an H atom in an interstitial position near the boundary between nitrided SiO$_{2}$ and 4H-SiC polar faces (1.5 Å into the amorphous SiO2 from interface 1, the Si face, (0001), of 4H-SiC against nitrided SiO2, bonded to 1 C at charge +2, bonded to 1 C at charge -1) was studied in HSE06 hybrid DFT (remark: one site in one model; this method missed its lab check), where its isotropic hyperfine constant a$_{iso}$ for C$\bar{1}$3 on the atom carrying the most spin, charge state +2 equals 71.3 MHz.